First-principles data

compound & symmetry & case & method & remark & result \\
\hline
GeSiC2 & P-4m2 & neutral Si-on-C antisite, 32-atom cell & PBE & - & calculated largest spacing between adjacent energy levels near the Fermi level 0.852 eV; calculated E$_{gap}$ (HOMO-LUMO) 0.852 eV \\
half-Heusler ScAuSn(1 1 0) surface & - & 11.5 Å thick & r2SCAN & doubtful: it includes the strain energy of another functional's geometry & surface energy σ 1.4 J/m² \\
Sc2F3Br3 & R3 & - & PBE+D3(BJ) & - & volume per atom 23 Å³ per atom \\
K$_2$SbNbO$_6$ & Pmm2 & Na$_\text{K}$ center, 1 out of 8 & PET-OMAD-S (machine-learned potential) & - & energy of substitution 0.3 eV \\
Li2TiF6 & P42/mnm & Bi substituting for Ti, 1 in 4 & r2SCAN & - & total spin magnetic moment of the cell 1 μ_B; largest on-site spin moment 0.141 μ_B \\
ordered Hf$_{0.4}$Zr$_{0.6}$S$_2$ & C2/m & - & r²SCAN+D3(BJ) & - & calculated band gap E$_g$ 1.2 eV \\
ordered Mg$_{0.5}$Zn$_{0.5}$O & P$\bar{6}$m2 & N$_\text{O}$ center (next to 3 Mg and 2 Zn), doped with 6.25% nitrogen & PBEsol & - & total spin magnetic moment of the cell 0.916 μ_B; largest on-site spin moment 0.274 μ_B \\
niobium molybdenum rhenium sulfide Nb$_2$MoReS$_8$ & Pmm2 & V$_\text{Nb}^{0}$ center (site 2 of 2), supercell of 24 atoms & r²SCAN+D3(BJ) & - & average outward relaxation of the first-neighbor shell around the defect -0.029 Å; maximum displacement of a host atom from its unrelaxed position 0.140 Å \\